{"compound": "copper", "space_group": "Fm-3m", "system": "cleavage fracture on a (100) plane decorated with Ir_Cu substitutional defects, iridium sheet concentration 3.92/nm², equivalent to 1 in every 4 primitive planar cells, neutral supercell, split at an interlayer distance of 1.79 Å", "method": "r2SCAN+rVV10 on r2SCAN geometries", "remark": "not checked against measurements", "ideal work of separation to form two relaxed surfaces [J m⁻²]": 4.47}
{"compound": "additional iridium atom in the amorphous Ta3N5 matrix", "system": "most stable site in each amorphous cell, cell-averaged", "method": "PBEsol on r2SCAN geometries", "remark": "not checked against measurements; a learned potential made the glass; charge or spin leaves the guest in some cells; this method may prefer other sites; a charge between them is left out, as it didn't stay on the guest", "transition level ε(+1/−1) measured from the VBM [eV]": 1.20}
{"compound": "rutile tin dioxide", "space_group": "P4_2/mnm", "system": "F–Ga complex (F_O–Ga_Sn), charge +1, spin 1/2, about Cs symmetry, nucleus: F with 2 Sn at 2.14 to 2.15 Å and 1 Ga at 2.36 Å, part of the defect, 3.17 Å from the atom with the most spin", "method": "PBEsol on HSE06 geometries", "spin density integrated over the atom's Voronoi cell [electrons]": 0.000}
{"compound": "α-cristobalite SiO2(101) with 4.9 single silanols per nm²", "system": "reaction O-AlMe2* + O3 → O-AlMe(OOOMe)* (oxidant's insertion; following O-H* + AlMe3 → O-AlMe2* + CH4; the grafted Al is bonded to one O and one OH of the surface), 1.63 nm² cell", "method": "HSE06-D3(BJ)//r2SCAN+rVV10", "remark": "not checked against measurements; a barrierless path may exist; a lower path may exist; one determinant describes ozone poorly", "ΔE‡ measured from the infinitely separated reactants [eV]": -0.63, "activation energy for the back reaction [eV]": 2.59}
{"compound": "initially bare Si(111), with adatoms and rest atoms (2×2), after adsorbing 11.7 Br per nm²", "system": "removal of one surface atom as SiBr4(g), 1.53 nm² cell", "method": "HSE06//r2SCAN+rVV10", "remark": "not checked against measurements; a rebuilt layer, which a real surface needn't reach; an upper bound; this coverage is unstable against its neighbours, or a lower structure was missed", "E_rem, lowest value among the sites found, any ligands sourced from the surface [eV]": -0.13}
{"compound": "thermal ALD of Ir on Ir(100) from Ir(C2H4)2Cp, then NH3", "system": "doses: 10 Pa for 2 s then 100 Pa for 10 s, with 5 s purges", "method": "a mean-field microkinetic model on optB88-vdW//rev-vdW-DF2 (worse than guessing on published processes)", "remark": "this model missed its lab check; the model has no sink for the precursor's carbon, so any that stays limits growth; no growth of Ir, with solid C favoured; that may be false, as this functional puts deposition too far uphill", "net GPC (Ir, 100 °C) [atoms/nm²]": 0.00, "net GPC (Ir, 200 °C) [atoms/nm²]": 0.00, "net GPC (Ir, 300 °C) [atoms/nm²]": 0.014}
{"compound": "RhCl3* → RhCl2* + Cl* on Rh(111) precovered with 7.9 NH/nm²", "system": "simulation cell of 1.01 nm² in the surface plane", "method": "r2SCAN+rVV10//rev-vdW-DF2", "remark": "the same calculation in rev-vdW-DF2 missed its lab check on clean surfaces' barriers; the layer rearranges into a higher form than its reference, and a lower one may exist; the slab's lower magnetic state isn't used", "transition-state energy relative to the adsorbed reactant [eV]": 0.37, "TS energy vs. gas-phase reactant [eV]": -3.67}
{"compound": "α-quartz GeO2", "space_group": "P3121", "system": "Hf on Ge's site next to P on Ge's site, charge +1, C1 symmetry, local vibrational mode: the 3rd highest of 9, mainly a stretch of O-P", "method": "DFT-r2SCAN", "remark": "its lab check passed, but had no case like this", "harmonic vibrational frequency [cm⁻¹]": 1066, "harmonic wavenumber after ¹⁶O → ¹⁸O isotopic substitution of one oxygen atom 1.55 Å from the defect's phosphorus [cm⁻¹]": 1051}
{"compound": "amorphous indium gallium oxide with an atomic In:Ga ratio of 1:2", "system": "O atom (bonded to 2 In and 2 Ga; 3.14 Å from the defect) at an O vacancy (charge +2; the missing O was bonded to 2 In and 2 Ga; nearest metals Ga at 2.3 Å, In at 2.4 Å, Ga at 2.4 Å, In at 2.4 Å and Ga at 3.3 Å)", "method": "LAK on r2SCAN geometries", "remark": "such values missed their lab check; a learned potential made the glass", "¹⁷O quadrupolar coupling constant C_Q [MHz]": -2.45}
{"compound": "the reaction Ru(C2H5)Cp(CO)2* → Ru(cyclo[CCHCHCHCH])(C2H5)(CO)2* + H* on Ru(10-15) precovered with 4.1 C2H5 per nm²", "system": "1.69 nm² cell", "method": "optB88-vdW//rev-vdW-DF2", "remark": "the same calculation in rev-vdW-DF2 missed its lab check on clean surfaces' barriers; the barrier may be far too high, as the path may not begin at the reactant's lowest pose; it binds differently on the clean surface", "change in transition-state energy from the clean surface, with both energies relative to the gas [eV]": 1.72}
{"compound": "fluorinated monoclinic HfO2(001), with 7.6 bridging F per nm²", "system": "C atom (bonded to H, O and 2 C) of intact adsorbed iPrOH, coverage 0.95 per nm²", "method": "r2SCAN ΔSCF on r2SCAN+rVV10 geometries", "remark": "not checked against measurements; one of several forms of this termination; the surface is metastable, as it has a lower form", "C 1s CLS vs. gaseous iPrOH (C bonded to H, O and 2 C) [eV]": 0.13, "initial-state part of the C 1s shift (relative to C bonded to H, O and 2 C in gaseous iPrOH) [eV]": 1.28, "final-state (screening) part of the C 1s shift (relative to C bonded to H, O and 2 C in gaseous iPrOH) [eV]": -1.15}
{"compound": "amorphous gallium zinc oxide with an atomic Ga:Zn ratio of 2:1", "system": "O atom (neighbours Ga at 1.86 Å (which has 4 O), Ga at 1.90 Å (4 O), Ga at 1.92 Å (2 O); 2.77 Å from the defect) at an O vacancy holding one H (charge 0; as H on metal; the missing O was bonded to 2 Ga and 1 Zn; nearest metals Zn at 1.7 Å, Ga at 2.1 Å, Ga at 2.5 Å, Ga at 3.0 Å and Ga at 3.2 Å)", "method": "DFT-r2SCAN", "remark": "not checked against measurements; a learned potential made the glass; it may ionize in a larger cell; this form is never the stable one in HSE06", "A_iso(¹⁷O) [MHz]": -61.0, "¹⁷O hyperfine tensor eigenvalue closest to zero [MHz]": -52.2, "¹⁷O HFC tensor principal value of intermediate magnitude [MHz]": -52.5, "¹⁷O hyperfine tensor eigenvalue of greatest magnitude [MHz]": -78.3}
{"compound": "Cl_Se–V_Se complex with the vacancy across the layer in free-standing monolayer 2H-MoSe2", "method": "DFT-HSE06", "remark": "such sites, shapes and spins missed their lab check", "total spin moment, charge state +1 [μ_B]": 0.0, "separation between the Cl atom and its closest neighbour, Mo, for q = +1 [Å]": 2.40, "Bader charge of the Cl atom in charge state +1 [e]": -0.56, "separation between the Cl atom and its closest neighbour, Mo, for q = 0 [Å]": 2.41, "Bader charge of the Cl atom in charge state 0 [e]": -0.59, "total spin moment, charge state -1 [μ_B]": 2}
{"compound": "lone W atom adsorbed on Au(111) with both in-plane lattice constants expanded by 1.5%", "method": "transition-state theory on RPBE with r2SCAN+rVV10's prefactor", "remark": "not checked against measurements; the adatom is metastable, as it's lower once it enters or rearranges the surface; the prefactor is assumed, and may be tenfold off; only a scale, as the barrier is under 3 kT", "rate constant k_ex(100 °C) per path for exchange with a surface atom [s⁻¹]": 2.1e+11, "rate constant k_ex(250 °C) per path for exchange with a surface atom [s⁻¹]": 4.2e+11, "rate constant k_ex(400 °C) per path for exchange with a surface atom [s⁻¹]": 6.2e+11}
{"compound": "4H-silicon carbide", "system": "Sc–vacancy complex (Sc_Si–Va_Si), hk configuration on Si sites, total magnetic moment 3 μ_B for q = -2 and 2 μ_B for q = -3", "method": "DD-r2SCAN + one-dimensional multiphonon theory with HSE06 coupling", "remark": "the same atoms are lower as another defect; the spin is unsure; the pair isn't bound at some charges; from an extrapolated curve; other routes probably dominate; such values missed their lab check badly, and real capture can be far faster", "electron trapping cross-section at room temperature, direct multiphonon mechanism, trap charge -2 before capture [cm²]": 1.7e-21}
{"compound": "platinum", "space_group": "Fm-3m", "system": "open ledge with line direction [11-2] on the (111)-oriented surface, no reconstruction, monolayer-high, from the (132) vicinal surface with 5.5 Å wide terraces", "method": "DFT-PBEsol", "remark": "such dipoles came out smaller than the few measured ones", "step-edge dipole p_step per unit cell along the step (positive if the work function drops) [D]": 0.255}
{"compound": "reaction Mo(PhEt)2* → Mo(cyclo[C(CHCH3)CHCHCHCHCH])(PhEt)* + H* on Mo(321) precovered with 9.0 NH per nm²", "system": "1.67 nm² cell, PhEt: ethylbenzene", "method": "harmonic transition-state theory on optB88-vdW//rev-vdW-DF2", "remark": "the same calculation in rev-vdW-DF2 missed its lab check on clean surfaces' barriers; the layer rearranges into a higher form than its reference, and a lower one may exist; the search may have missed a lower arrangement of the layer; may be too fast, as any rise to the separated fragments isn't counted", "log10 k_fwd (s⁻¹) at 200 °C": -4.7, "log10 k_fwd (s⁻¹) at 300 °C": -1.9, "log10 k_fwd (s⁻¹) at 400 °C": 0.1, "base-10 logarithm of the reaction probability per incident gas molecule at 300 °C, if not blocked by the layer": -12.4}
{"compound": "hexagonal La2O3", "space_group": "P-3m1", "system": "Ge on La's site, charge -3, atom: O with 3 La at 2.28 to 2.33 Å, 2.5 Å from the defect", "method": "HSE06 ΔSCF on r2SCAN geometries", "remark": "such values missed their lab check", "O 1s binding energy shift with respect to the corresponding site in the pristine bulk [eV]": -0.82, "O 1s BE shift referenced to the mean over O sites in the pristine host [eV]": -0.68}
{"compound": "Co_Zr point defect in suspended monolayer 1T-ZrS2", "method": "dielectric-dependent range-separated hybrid r2SCAN", "remark": "such values missed their lab check", "transition level ε(−1/−2) measured from the VBM [eV]": 1.67, "transition level ε(−1/−2) measured down from the CBM [eV]": 1.18, "position of the -1/-2 defect transition level relative to E_vac [eV]": -5.83}
{"compound": "Ti(NMe2)4 adsorbed on fluorinated anatase TiO2(101), with 5.2 terminal F and 5.2 bridging F per nm²", "system": "non-dissociative adsorption, θ = 0.86 nm⁻²", "method": "r2SCAN+rVV10", "remark": "not checked against measurements; the gap nearly closes, so it's sensitive to the cell and method", "E_ad (negative values indicate attraction to the surface) [eV]": -1.67}
{"compound": "zirconium disilicide", "space_group": "Cmcm", "system": "vacancy-mediated vanadium diffusion, on Zr's site, paired with a Zr vacancy, axes c < a < b", "method": "RPBE on r2SCAN geometries", "remark": "the same calculation in r2SCAN missed its lab check; an upper bound", "extrinsic diffusion activation energy (fixed vacancy concentration) [eV]": 4.02}
{"compound": "2×1 reconstruction of the clean Ge(001) surface", "system": "reaction SiH4(g) → SiH3* + H* (dissociative adsorption; SiH3 goes to the Ge atom and H to the B atom) at the two atoms of one dimer (bare Ge and bare B), 2.56 nm² slab cell", "method": "rev-vdW-DF2//r2SCAN+rVV10", "remark": "r2SCAN+rVV10 missed its lab check on barriers; a higher saddle may lie on the way; the saddle covers only a later part of the step", "ΔE‡ (from the start of the path) [eV]": 0.04, "ΔE‡ measured from the infinitely separated reactants [eV]": -0.41}
{"compound": "nickel", "space_group": "Fm-3m", "system": "unsupported 0.49-nm-thick nanosheet with (110) faces, made, 4-layer slab", "method": "DFT-PBEsol", "remark": "not checked against measurements", "E − E_bulk per atom at 0 K [eV/atom]": 0.726, "excess energy normalized by the nominal surface area at 0 K [J m⁻²]": 2.74}
{"compound": "hydroxylated (001) surface of monoclinic ZrO2 with 7.5 bridging OH groups per nm²", "system": "surface O atom (bonded to 2 Zr, and to Si of the adsorbate; level with the adsorbate-free surface's top heavy atom) beside the adsorbed product of the step O-H* + SiMe3(NMe2) → O-SiMe3* + HNMe2, areal coverage of 0.93 per square nanometer", "method": "HSE06 ΔSCF on r2SCAN+rVV10 geometries", "remark": "its lab check passed, but had no case like this; the product may have lower forms", "E_B(O 1s) (adsorbate-free surface E_vac = 0, calibrated to one experimental line) [eV]": 535.51, "XPS chemical shift of O 1s from the substrate component [eV]": 0.47}
{"compound": "Mo5Si3 thermal ALD with alternating MoI4 and SiH3N(CH3)2 pulses, MoI4 first, on Si-terminated Mo5Si3(110)", "system": "doses: 10 Pa for 2 s then 100 Pa for 10 s, with 5 s purges", "method": "a mean-field microkinetic model on RPBE//rev-vdW-DF2 (worse than guessing on published processes)", "remark": "this model missed its lab check; growth from the precursor alone may be false; some by-products' volatility is assumed; no growth of Mo5Si3, with solid C favoured; that may be false, as this functional puts deposition too far uphill", "net GPC (Mo, 200 °C) [atoms/nm²]": 0.00, "net GPC (Si, 200 °C) [atoms/nm²]": 0.00}
{"compound": "Be-substituted SiGe (F-43m, 3.12% Be occupancy on the Si site, 7.3×10²⁰ cm⁻³)", "system": "long-range-ordered alloy, regularly spaced neutral dopants, constrained to the pristine r2SCAN cell, no SO coupling", "method": "DFT-r2SCAN", "remark": "not checked against measurements", "shift of the valence band maximum on doping, referenced to the host atomic cores [eV]": 0.175, "retained spectral weight at the valence band maximum (VBM) [%]": 95, "beryllium character of the valence band edge [%]": 2.8, "doping-induced conduction band edge shift (aligned at the host cores) [eV]": 0.094, "spectral weight retained by the conduction band edge [%]": 99, "Be character at the bottom of the conduction band [%]": 0.4}
{"compound": "otherwise H-covered diamond(111)", "system": "reaction SiH3* → SiH2* + H* (decomposition of an adsorbed fragment; the group's H moves to a surface C atom that is two bonds from its site) at two neighbouring top atoms (C-SiH3 and bare C), periodic cell with a 0.88 nm² cross section", "method": "transition-state theory on HSE06-D3(BJ)//r2SCAN+rVV10 with a ωB97M-V cluster correction", "remark": "r2SCAN+rVV10 missed its lab check on barriers", "lg(k/s⁻¹) for passage through the transition state at 700 °C": 9.7, "lg(k/s⁻¹) for passage through the transition state at 900 °C": 10.2, "lg(k/s⁻¹) for passage through the transition state at 1100 °C": 10.6}
{"compound": "ordered Hf0.5Zr0.5O2", "space_group": "Pc", "system": "La–W complex (La_Hf–W_Hf), polar orthorhombic phase, Hf and Zr in alternate (001) planes, charge -1, spin 1, about C1 symmetry, nucleus: Hf with 7 O at 2.04 to 2.24 Å, 3.48 Å from the atom with the most spin", "method": "DD-PBE0 on HSE06 geometries", "spin density integrated over the atom's Voronoi cell [electrons]": 0.004}
{"compound": "Si–O scission in SiF3-OH by H3PO4(aq)", "system": "associative attack at 1 molar etchant, with 3 more water molecules included explicitly", "method": "B3LYP-D4/C-PCM", "remark": "this method missed its lab check; rough, as its top isn't a saddle", "ΔG(lower → upper point) at T = 25 °C using the barrier-determining pair from ωB97M-V [kJ/mol]": 25.1}
{"compound": "the gas-phase reaction Hf(CH3O)(MeCp)2(CH3) + SiH(NH2)3 → HfH(CH3O)(MeCp)(CH3) + Si(NH2)3(cyclo[C(CH3)CHCHCHCH])", "system": "second reactant: a molecular model of a hydride on nitride; surface modeled: silicon nitride", "method": "transition-state theory with Eckart tunneling on ωB97M-V//ωB97X-D3(BJ)", "remark": "not checked against measurements; another of the model's groups binds in the highest saddle, which may lie too low", "log10 rate constant (cm3 molecule-1 s-1, 100 °C, high-P limit)": -40.0, "log10 rate constant (cm3 molecule-1 s-1, 200 °C, high-P limit)": -35.2, "log10 rate constant (cm3 molecule-1 s-1, 300 °C, high-P limit)": -32.0, "log10 rate constant (cm3 molecule-1 s-1, 400 °C, high-P limit)": -29.7}
{"compound": "amorphous indium zinc oxide with an atomic In:Zn ratio of 1:2", "system": "Zn atom (bonded to 4 O; 2.94 Å from the defect) at interstitial H (charge -1; as H on metal; nearest metals Zn at 1.7 Å, Zn at 1.7 Å, Zn at 2.6 Å, Zn at 2.7 Å and Zn at 2.9 Å)", "method": "DFT-r2SCAN", "remark": "not checked against measurements; a learned potential made the glass; usually not the lowest form at this charge; includes a lasting rearrangement of the glass; without the cell's charged background, about 0.2 eV higher per unit of positive charge; with the core hole its sign may differ", "initial-state Zn 1s core-level binding energy shift relative to the Zn average in the defect-free film [eV]": -0.12, "initial-state chemical shift of the Zn 1s XPS binding energy from the same atom's defect-free value [eV]": -0.04}
{"compound": "the third transition state in the aqueous cleavage of the Si-Si bond of SiH(OH)-SiH2 in the ring SiH(OH)(SiH2)5 (a cluster model of amorphous silicon) by HF", "system": "3 further explicit waters, etchant at 1 mol/L, associative path; at this point: 2 H transfers", "method": "ωB97M-V/SMD//B3LYP-D4", "central Si atomic charge (IAO) [e]": 1.28, "IAO charge on the leaving Si [e]": -0.14}